Computed values

PET-OMAD-S (machine-learned potential) gives Si₃Ge₅ (P1, triclinic) a mixing enthalpy (reference states: Si and Ge, both in space group Ia-3) of 14.35 meV per atom.